amorphous In-Zn oxide (In:Zn = 1:3), O atom (bonded to 3 Zn at 1.89 to 1.92 Å), defect-free, quenched sample 1 by r²SCAN with semicore states (remark: such values missed their lab check; a learned potential made the glass) -> ¹⁷O quadrupolar coupling constant C_Q 3.85 MHz